Computed values

ordered Mg₀.₂Hg₀.₄Zn₀.₄Te (space group Imm2) by SevenNet-0+D3(BJ) (machine-learned potential) → G_Hill 10.27 GPa, E_VRH 28.55 GPa, Poisson's ratio from the Hill-averaged bulk and shear moduli 0.390, polycrystalline P-wave velocity 3.019 km s⁻¹, shear sound speed (polycrystalline) 1.283 km s⁻¹, Θ_D (elastic) 136.3 K
Be₃Cd₃SSe₅ (space group Cm) by MACE-MPA-0 (machine-learned potential) → G_Hill 24.11 GPa, E_VRH 63.61 GPa, Poisson's ratio from the Hill-averaged bulk and shear moduli 0.319, polycrystalline P-wave velocity 4.327 km s⁻¹, shear sound speed (polycrystalline) 2.231 km s⁻¹, Θ_D (elastic) 263.0 K
Al₂AsBSb₂ (space group P3m1) by SevenNet-0 (machine-learned potential) → G_Hill 18.39 GPa, E_VRH 50.12 GPa, single-crystal elastic constant C11 76.11 GPa, single-crystal elastic constant C12 42.80 GPa, single-crystal elastic constant C13 49.77 GPa, single-crystal elastic constant C33 134.3 GPa
Bi₂HfMgTi₂ (space group I4mm) by SevenNet-0 (machine-learned potential) → G_Hill 14.11 GPa, E_VRH 39.38 GPa, single-crystal elastic constant C11 73.53 GPa, single-crystal elastic constant C12 47.67 GPa, single-crystal elastic constant C13 57.75 GPa, single-crystal elastic constant C33 114.5 GPa
Ag₂OSnTe₃Zn (space group Cm) by MACE-MPA-0 (machine-learned potential) → G_Hill 11.31 GPa, E_VRH 31.03 GPa, Poisson's ratio from the Hill-averaged bulk and shear moduli 0.372, polycrystalline P-wave velocity 3.018 km s⁻¹, shear sound speed (polycrystalline) 1.363 km s⁻¹, Θ_D (elastic) 152.1 K
Cr₃Mn₂RuTa₂ (space group Pmmm) by MACE-MPA-0 (machine-learned potential) → G_Hill 97.17 GPa, E_VRH 250.4 GPa, Poisson's ratio from the Hill-averaged bulk and shear moduli 0.288, polycrystalline P-wave velocity 5.528 km s⁻¹, shear sound speed (polycrystalline) 3.015 km s⁻¹, Θ_D (elastic) 413.9 K
Cl₆Cs₂RhTl (space group Fm-3m) by r2SCAN → G_Hill 11.14 GPa, E_VRH 28.88 GPa, single-crystal elastic constant C11 52.61 GPa, single-crystal elastic constant C12 9.11 GPa, single-crystal elastic constant C44 6.87 GPa
Cd3ZnSeTe3 (space group P3m1) by PET-OMat-S (machine-learned potential) → G_Hill 15.13 GPa, E_VRH 40.08 GPa, single-crystal elastic constant C11 58.37 GPa, single-crystal elastic constant C12 30.22 GPa, single-crystal elastic constant C13 23.65 GPa, single-crystal elastic constant C33 70.72 GPa
In₃Pd₄Sn₂ (space group C2/m) by PET-OMat-S (machine-learned potential) → G_Hill 15.37 GPa, E_VRH 42.29 GPa, Poisson's ratio from the Hill-averaged bulk and shear moduli 0.376, polycrystalline P-wave velocity 2.944 km s⁻¹, shear sound speed (polycrystalline) 1.314 km s⁻¹, Θ_D (elastic) 160.3 K
ordered WAl₀.₅In₀.₅S₄ (space group C2/m), C2/m-ordered, unlike-pair fraction 100% by SevenNet-0 (machine-learned potential) → G_Hill 24.60 GPa, E_VRH 65.07 GPa, maximum zone-centre phonon frequency ω_max of the modelled cell 418.3 cm^-1, energy relative to the ordered Cm structure -0.246 meV per atom, Poisson's ratio from the Hill-averaged bulk and shear moduli 0.323, polycrystalline P-wave velocity 4.313 km s⁻¹
Cu₄InZr (space group F-43m) by PET-OMAD-S (machine-learned potential) → G_Hill 34.55 GPa, E_VRH 95.10 GPa, single-crystal elastic constant C11 150.2 GPa, single-crystal elastic constant C12 116.7 GPa, single-crystal elastic constant C44 55.84 GPa, Poisson's ratio from the Hill-averaged bulk and shear moduli 0.376
CaIn₃ (space group Pm-3m) by r2SCAN → G_Hill 23.28 GPa, E_VRH 59.04 GPa, single-crystal elastic constant C11 68.38 GPa, single-crystal elastic constant C12 29.42 GPa, single-crystal elastic constant C44 26.22 GPa, Poisson's ratio from the Hill-averaged bulk and shear moduli 0.268
ordered Cd₀.₇₅Hg₀.₂₅S₀.₂₅Se₀.₇₅ (space group P3m1) by Stillinger-Weber (force field) → G_Hill 29.54 GPa, E_VRH 75.43 GPa, single-crystal elastic constant C11 98.48 GPa, single-crystal elastic constant C12 38.10 GPa, single-crystal elastic constant C13 33.23 GPa, single-crystal elastic constant C33 101.0 GPa
AsKNa₂O₄ (space group I-42m) by MACE-MPA-0 (machine-learned potential) → G_Hill 18.80 GPa, E_VRH 48.79 GPa, Poisson's ratio from the Hill-averaged bulk and shear moduli 0.297, polycrystalline P-wave velocity 4.721 km s⁻¹, shear sound speed (polycrystalline) 2.535 km s⁻¹, Θ_D (elastic) 335.2 K
ordered In₀.₂₅Ga₀.₅Al₀.₂₅P (space group P-42m) by r2SCAN → G_Hill 49.33 GPa, E_VRH 123.7 GPa, single-crystal elastic constant C11 128.3 GPa, single-crystal elastic constant C12 60.41 GPa, single-crystal elastic constant C13 60.88 GPa
ordered SnS₀.₂Te₀.₈ (space group R-3m) by MACE-MPA-0 (machine-learned potential) → G_Hill 20.29 GPa, E_VRH 52.14 GPa, single-crystal elastic constant C11 66.43 GPa, single-crystal elastic constant C12 24.81 GPa, single-crystal elastic constant C13 31.79 GPa, single-crystal elastic constant C33 54.56 GPa
Br₂GeSeSr₄ (space group P2/m) by PBEsol → G_Hill 16.27 GPa, E_VRH 40.40 GPa, Poisson's ratio from the Hill-averaged bulk and shear moduli 0.242, polycrystalline P-wave velocity 3.355 km s⁻¹, shear sound speed (polycrystalline) 1.958 km s⁻¹, Θ_D (elastic) 202.8 K
Mn2Fe3Co2Ni3 (space group P4/mmm) by PET-OMat-S (machine-learned potential) → G_Hill 95.72 GPa, E_VRH 226.9 GPa, single-crystal elastic constant C11 284.9 GPa, single-crystal elastic constant C12 -21.94 GPa, single-crystal elastic constant C13 84.25 GPa, single-crystal elastic constant C33 223.4 GPa
La4SnTe4 (space group C2/m) by PET-OMAD-S (machine-learned potential) → G_Hill 12.26 GPa, E_VRH 33.06 GPa, Poisson's ratio from the Hill-averaged bulk and shear moduli 0.349, polycrystalline P-wave velocity 3.043 km s⁻¹, shear sound speed (polycrystalline) 1.467 km s⁻¹, Θ_D (elastic) 145.6 K
CaAgPb2 (space group P4/nmm) by r2SCAN → G_Hill 13.61 GPa, E_VRH 37.05 GPa, single-crystal elastic constant C11 66.97 GPa, single-crystal elastic constant C12 36.04 GPa, single-crystal elastic constant C13 34.15 GPa, single-crystal elastic constant C33 59.24 GPa
CsErO₂ (space group R-3m) by MACE-MPA-0 (machine-learned potential) → G_Hill 46.27 GPa, E_VRH 116.4 GPa, single-crystal elastic constant C11 182.0 GPa, single-crystal elastic constant C12 53.81 GPa, single-crystal elastic constant C13 31.02 GPa, single-crystal elastic constant C33 137.5 GPa
ordered Ga₀.₂Al₀.₈P₀.₂As₀.₈ (space group Imm2), in the InAl₄PAs₄ lattice by PBEsol → G_Hill 40.44 GPa, E_VRH 99.50 GPa, Poisson's ratio from the Hill-averaged bulk and shear moduli 0.230, polycrystalline P-wave velocity 5.650 km s⁻¹, shear sound speed (polycrystalline) 3.345 km s⁻¹
C6H18N8O6S2 (space group P-1) by rVV10 → G_Hill 9.93 GPa, E_VRH 26.17 GPa, Poisson's ratio from the Hill-averaged bulk and shear moduli 0.317
Mn₂NiS₄ (space group C2/m) by PET-OMat-S (machine-learned potential) (remark: not the ground state) → G_Hill 51.03 GPa, E_VRH 131.2 GPa, Poisson's ratio from the Hill-averaged bulk and shear moduli 0.286, polycrystalline P-wave velocity 5.880 km s⁻¹, shear sound speed (polycrystalline) 3.221 km s⁻¹, Θ_D (elastic) 440.4 K